Calculated properties

1. NbPt₂ (Immm, no. 71), (001) biaxial strain, ε = +1.6%: HSE06 (remark: without LO-TO splitting) highest phonon wavenumber at q = 0 (without LO–TO splitting) 184 cm^-1
2. In₅GaAs₂P₄ (C2, no. 5): GAM formation energy -0.12 eV atom⁻¹
3. montroydite (mercury(II) oxide), strained +1.12% in shear between [100] and [001]: HSE06+D3 (remark: doubtful: two programs disagree under rVV10) average nearest-neighbor distance 2.029 Å, min. Hg–1NN distance 2.027 Å, maximum first-shell bond length around mercury 2.033 Å
4. HfYB₄ (Pmmm, no. 47): rSCAN electronic density of states near the Fermi level (within about 0.2 eV) 0.186 states/eV per atom
5. TaPt₂S₃Se₃ (Cm, no. 8): r2SCAN+D3(BJ) calculated band gap 0.00 eV
6. Sc₃Ni (Immm, no. 71): HSE12s calculated band gap 0.00 eV
7. Sn₅GeSi₃C₃ (Cm, no. 8), +2% biaxial strain in (010), no Poisson relaxation: PBEsol lowest optical phonon frequency at Γ (imaginary shown as negative) 70.07 cm^-1
8. HfTiMoAu (P4mm, no. 99): r2SCAN+rVV10 (remark: doubtful) electronic density of states near the Fermi level (within about 0.2 eV) 0.725 states/eV per atom
9. Ti₄GaB₂S (P-6m2, no. 187): MACE-MPA-0 (machine-learned potential) lowest optical phonon frequency at Γ (imaginary shown as negative) 93.95 cm^-1
10. PdSn2 (Fm-3m): HSE06 electronic density of states near the Fermi level (within about 0.2 eV) 0.312 states/eV per atom, average v_F 11.72 10⁵ m/s, shear modulus (VRH average) 24.08 GPa, isotropic Young's modulus in the Voigt–Reuss–Hill (VRH) scheme 66.36 GPa, stiffness matrix element C11 123.9 GPa, stiffness matrix element C12 73.99 GPa
11. Al₃As₂P (Imm2, no. 44): MACE-MPA-0+D3(BJ) (machine-learned potential) formation energy -0.48 eV atom⁻¹
12. NaGeCl3 (R3c): r2SCAN average electron effective mass 1.08 m₀
13. HfSSe (P3m1, no. 156), at a pressure of 4 GPa: rVV10 (remark: without LO-TO splitting) highest phonon wavenumber at q = 0 (without LO–TO splitting) 326 cm^-1
14. TiHf₂CN₂ (I4mm, no. 107): HSE06 electronic density of states near the Fermi level (within about 0.2 eV) 0.251 states/eV per atom
15. Al₂BAs₃ (P3m1, no. 156), (0001) biaxial strain, ε = +2%: MACE-MPA-0 (machine-learned potential) V/N 21.1 Å^3/atom
16. ordered Ta₀.₅Nb₀.₅N (P-6, no. 174), using the TaWN₂ cell parameters: r2SCAN electronic density of states near the Fermi level (within about 0.4 eV) 0.143 states/eV per atom
17. CaIr₂BP (I4mm, no. 107): PET-OMat-S (machine-learned potential) V/N 15.6 Å^3/atom
18. BaVO₂ (R-3m, no. 166): LAK (remark: not the ground state) calculated band gap 0.00 eV
19. HfZrGe₂O₈ (Cm, no. 8), at a pressure of 20 GPa: r2SCANh+SOC calculated minimum direct band gap 5.856 eV
20. WPO₄ (Amm2, no. 38): PET-OMAD-S (machine-learned potential) V/N 15.6 Å^3/atom
21. Na₂BeGeSe₃S (P1, no. 1), (001) biaxial strain, ε = -0.75%: PET-OMat-S (machine-learned potential) elastic strain energy 0.628 meV per atom, average in-plane stress (σ_xx + σ_yy)/2 (tensile > 0) -0.540 GPa
22. GaAuO3 (Cmmm): r2SCAN one-third of the trace of the high-frequency dielectric tensor 6.143, orientationally averaged refractive index in the long-wavelength limit 2.478
23. Mg₂ScAl (P4/mmm, no. 123): r2SCAN lowest optical phonon frequency at Γ (imaginary shown as negative) 194.6 cm^-1
24. CdBe2S2Se (Imm2), +0.8% uniaxial strain along [100]: DD-r2SCANH calculated band gap 3.29 eV
25. Ta₃Nb₃Mo₂WMn₃ (Imm2, no. 44): r2SCAN formation energy -0.02 eV atom⁻¹
26. GaZn₂Ge (R3m, no. 160): PBEsol ρλ along the c-axis 5.539 10⁻¹⁶ Ω m²
27. Rb₂Na₂HfTe₄ (C222, no. 21): HSE06 V/N 43.8 Å^3/atom
28. SbBP2 (P3m1): optB88-vdW electronic density of states near the Fermi level (within about 0.2 eV) 0.363 states/eV per atom
29. TiNiIrSn (I-4m2, no. 119): r2SCAN calculated band gap 0.00 eV
30. HgCdZn₂Te₄ (P-4m2, no. 115): r2SCAN average electron effective mass 0.07 m₀
31. Mo₂ZrN (Cmmm, no. 65): PBEsol+DMFT calculated band gap 0.00 eV
32. RuO₂ (ruthenium(IV) oxide) (P4₂/mnm, no. 136), uniaxially strained by +1% along [100]: r2SCAN mean free path of electrons at 300 K 5.415 nm